a-TiO2 with a surface OH coverage of 4.1 per nm², tetrakis(dimethylamido)hafnium adsorbed on a full inhibitor layer of trimethoxy(propyl)silane (bound by Si(nPr)(OMe)3 + H* → SiC5H13O2* + CH4O; 2.0 per nm²), less one molecule per cell,, 1.46 nm² cell by r2SCAN+rVV10 (remark: not checked against measurements; one patch of a glass that a learned potential made) -> molecular adsorption energy (negative if bound) -0.92 eV
hexagonal OsHfP in P-62m, r2SCAN structure by LAK + Boltzmann transport with a constant mean free path (remark: not checked against measurements) -> transverse orbital magnetoresistance Δρ/ρ (averaged over three axes, with field times mean free path at 100 T nm) 2.6 %, transverse orbital magnetoresistance Δρ/ρ (averaged over three axes, with field times mean free path at 1000 T nm) 58 %, longitudinal orbital magnetoresistance Δρ/ρ (averaged over three axes, with field times mean free path at 100 T nm) 1.3 %, longitudinal orbital magnetoresistance Δρ/ρ (averaged over three axes, with field times mean free path at 1000 T nm) 26 %